DFT results

Be at the Cu Σ3 (111)[1-10] symmetric tilt GB (fcc), one solute atom per 0.66 nm² by DFT-r2SCAN (remark: this method missed its lab check) => E_seg,min (from a bulk Cu substitutional site, negative if bound) -0.01 eV
niobium at the coincidence-lattice interface of copper (111) with the titanium-terminated (111) face of TiN, substituting for Cu 1.1 Å from the interface plane, one solute atom per 0.66 nm², matched at 4:3 surface cells, rotated by 30°, TiN strained by -2.4% and -2.4% by DFT-r2SCAN (remark: not checked against measurements; an idealized interface, with no sites tried inside the TiN) => segregation energy ΔE_seg from a bulk Cu substitutional site (negative if bound) -0.19 eV